Computed values

With PET-OMat-S (machine-learned potential), we obtain for the (010) surface of Sr3Cu2Ge3 [Cmcm] (11.4 Å film) an E_surf of 0.61 J/m2. With LDA, we obtain for the (100) surface plane of Rh1 Sn4 [P4/nbm, no. 125] (12.6 Å film) a DOS within ~0.2 eV of E_F of 0.521 states/eV per atom. Calculations on Cd2 In1 O8 Sc3 [Cm, no. 8] with r2SCAN+D3(BJ) yield an ε(0) of 15.2. With r2SCAN, we obtain for the (10-10) surface plane of Ba1 In4 Ir1 Rh2 [R-3m, no. 166] (6.5 Å film) a workfunction of 3.66 eV. With PET-OMat-S (machine-learned potential), we obtain for Sc5Ir4In [P4/mmm] an average volume per atom of 18.3 Å³ per atom. With HSE06, we obtain for O16 Ti5 V3 [P1, no. 1] (remark: doubtful: it includes the strain energy of another functional's geometry) an excess enthalpy over a mechanical mixture of Pbca TiO2 and Pbca VO2 of 6.627 meV atom⁻¹. Calculations on a (001)-oriented film of Co3 Fe4 (about 10 Å thick ({100} on the underlying cubic axes), with Mn for the outermost Fe) with PBEsol yield a workfunction of 3.76 eV. With PBEsol, we obtain for the (110) surface plane of Mo5 V4 [C2/m, no. 12] (14.9 Å film) a DOS within ~0.2 eV of E_F of 0.821 states/eV per atom. With rVV10, we obtain for Au substituting for Ag (Au_{Ag}) (next to 10 Ag and 2 As) in Ag8 As1 [I4/mmm, no. 139] (1 in 24) (remark: doubtful: it includes the strain energy of another functional's geometry) a substitution energy E_sub of -0.10 eV. Calculations on Mn substituting for W in wolframite-type MgWO4 [P2/c] (1 in 4) with r2SCAN yield a net μ_spin per cell of 1 Bohr magnetons and a maximum local spin moment of 1.261 Bohr magnetons. With PET-OMat-S (machine-learned potential), we obtain for Cu1 Fe1 Pt1 [Imm2, no. 44] an E_form of -0.14 eV per atom. With PBEsol, we obtain for a neutral Cl self-interstitial (Cl_{i}) in tungsten tetrachloride (WCl4) [C2/m, no. 12] (40-atom cell) (remark: doubtful) a net μ_spin per cell of 0.000 Bohr magnetons and a maximum local spin moment of 0.000 Bohr magnetons. With HSE12, we obtain for the (110) surface of HgZn2S3 [Cmc21] (7.6 Å film) a calculated band gap of 3.15 eV. Calculations on vanadium substituting for Mo in Al4 Mo1 Ti1 [I-4m2, no. 119] (1 in 4) with r2SCAN yield a DOS within ~0.4 eV of E_F of 0.565 states/eV per atom. Calculations on the (11-20) surface plane of Co3 Ni1 Pd3 [R3m, no. 160] (3.9 Å film) with r2SCAN yield a DOS within ~0.2 eV of E_F of 0.733 states/eV per atom, a spin polarization near the Fermi level of -65.42 % and a maximum local spin moment of 2.207 Bohr magnetons. With N12, we obtain for In2 Mg1 Sr3 [P4/mmm, no. 123] (remark: doubtful: it includes the strain energy of another functional's geometry) an E_form of -0.21 eV per atom. With SG4, we obtain for the (10-10) surface plane of As1 Co1 Ni1 [P-62m, no. 189] (5.2 Å film) a workfunction of 4.69 eV. Calculations on P substituting for O in magnetite (Fe3O4) [Fd-3m] (12.5% P) with LDA (remark: doubtful) yield a DOS within ~0.4 eV of E_F of 0.885 states/eV per atom, a spin polarization near the Fermi level of -54.36 %, a net μ_spin per cell of 7.027 Bohr magnetons and a maximum local spin moment of 3.203 Bohr magnetons. With PET-OMAD-S (machine-learned potential), we obtain for N1 Ti4 [Pm-3m, no. 221] an isotropic aggregate V_P of 6.974 km s⁻¹, a transverse elastic wave velocity in the polycrystal of 3.619 km s⁻¹ and a θ_D from the mean sound velocity of 500.3 K. With r2SCAN, we obtain for the (110) surface plane of Bi1 Cu1 Sn1 Te3 [P21/m, no. 11] (7.7 Å film) (remark: doubtful: it includes the strain energy of another functional's geometry) an E_surf of 0.20 J/m2. With PBEsol, we obtain for the (11-20) surface plane of Cs1 La1 Te2 [R-3m, no. 166] (4.7 Å film) a calculated minimum direct energy gap of 2.340 eV. Calculations on Mn5 Nb1 Ni2 Ta4 [C2/m, no. 12] with PET-OMat-S (machine-learned potential) yield a compression modulus of 211 GPa. With HSE06, we obtain for Pd5 Se1 Zn1 [P4/mmm, no. 123] a DOS within ~0.4 eV of E_F of 0.210 states/eV per atom. With HSE06, we obtain for the (100) surface of Fe5O8 [C2/m] (14.3 Å film) (remark: doubtful: it includes the strain energy of another functional's geometry) an E_surf of 1.49 J/m2. Calculations on the (001) surface of LaSe2 [P21/c] (8.4 Å film) with LDA yield an electron affinity (EA) of 3.87 eV. With HSE06, we obtain for Ba3 S4 Sr1 Te4 Zr2 [Amm2, no. 38] a calculated band gap of 0.60 eV. With PBEsol+D3(BJ), we obtain for a neutral missing S atom (v_{S}) in Al1 Ga1 S1 Se1 [P-3m1, no. 164] (32-atom cell) (remark: doubtful: the cell, or its vacuum, may be too small for this result) a calculated largest energy gap near the Fermi level of 0.829 eV and a calculated HOMO-LUMO energy gap ΔE_HL of 0.829 eV. Calculations on the (11-20) surface plane of I1 Mg1 O6 Tl1 [P312, no. 149] (5.2 Å film) with optPBE-vdW yield an ionization potential of 7.51 eV. Calculations on the (001) surface plane of Nd1 P5 [P21/m, no. 11] (10.4 Å film) with PBEsol (remark: doubtful: the result may owe much to the strain of another method's geometry) yield an E_surf of 0.97 J/m2. Calculations on a neutral missing Cl atom (v_{Cl}) (next to 3 Cd) in a sheet of Cd2 Cl6 Mg1 (27-atom cell) with LDA (remark: doubtful) yield an ionization potential of 5.54 eV. Calculations on the (110) surface plane of Au2 V3 [I4/mmm, no. 139] (6.5 Å film) with PBEsol yield an E_surf of 1.96 J/m2. With PBEsol, we obtain for Li2RaGeTe4 [I-42m] an E_form of -0.83 eV per atom.